At the r²SCAN level, Y₈C₄Bi in C2/m, monoclinic shows a partial DOS of Y 4d states at EF per eV and Y atom of 0.53, a partial DOS of C 2p states at EF per eV and C atom of 0.088, a partial DOS of Bi 6s states at EF per eV and Bi atom of 0.025 and a partial DOS of Bi 6p states at EF per eV and Bi atom of 0.19.